{"compound": "Pd₃Te", "space_group": "#139", "method": "DFT-r2SCAN", "shear modulus [GPa]": 24, "Young's modulus [GPa]": 61}
{"compound": "WCr₅Sc₄O₂₄", "space_group": "#35", "method": "DFT-r2SCAN", "net magnetic moment [μB per atom]": 0.00}
{"compound": "La₄N₂F", "space_group": "#164", "method": "DFT-PBEsol", "volume [Å³ per atom]": 20.9}
{"compound": "β-GaSe", "space_group": "P63/mmc", "lab value": "GaSe (phase not stated): formation enthalpy = -146.4 kJ/mol, or -0.7587 eV/atom (298 K)", "method": "r2SCAN+rVV10", "formation energy [eV per atom]": -0.68}
{"compound": "PdMgTeO₆", "space_group": "#30", "method": "DD-RSH-CAM with spin-orbit coupling", "theoretical band gap [eV]": 2.90}
{"compound": "ZrSc₂O", "space_group": "#65", "method": "DFT-r2SCAN", "shear modulus [GPa]": 59, "Young's modulus [GPa]": 149}
{"compound": "barium metaniobate (BaNb₂O₆)", "space_group": "#12", "method": "DFT-r2SCAN", "shear modulus [GPa]": 41, "Young's modulus [GPa]": 107}
{"compound": "Ba₉H₂F₁₆", "space_group": "#139", "method": "r2SCAN+rVV10", "mean electron effective mass [electron masses]": 1.34}
{"compound": "SrCdO2", "space_group": "R-3m", "method": "DFT-HSE06", "net magnetic moment [μB per atom]": 0.00}
{"compound": "WPtO₄", "space_group": "#84", "method": "r2SCAN+U", "density [g/cm³]": 6.73, "energy above competing phases [meV/atom]": 199}
{"compound": "tungsten sulfide selenide (WSeS)", "space_group": "#164", "method": "r2SCAN+D4", "shear modulus [GPa]": 38, "Young's modulus [GPa]": 93}
{"compound": "ordered HfPtCuIn₀.₅Al₀.₅", "space_group": "#115", "method": "DFT-r2SCAN", "formation energy [eV per atom]": -0.71}
{"compound": "Ni₁₇Ti₆Ge₄Si₃", "space_group": "#42", "method": "DFT-r2SCAN", "net magnetic moment [μB per atom]": 0.00}
{"compound": "AlTa₂TiB₄", "space_group": "#194", "method": "DFT-r2SCAN", "volume [Å³ per atom]": 11.0}
{"compound": "Fe₁₇V₂O₄₈P₁₁", "space_group": "#1", "method": "r2SCAN+U", "density [g/cm³]": 3.92, "energy above competing phases [meV/atom]": 14}
{"compound": "RuPtP₈F₂₄", "space_group": "#160", "system": "(10-10) facet", "method": "r2SCAN+rVV10", "surface energy [J/m²]": 0.11}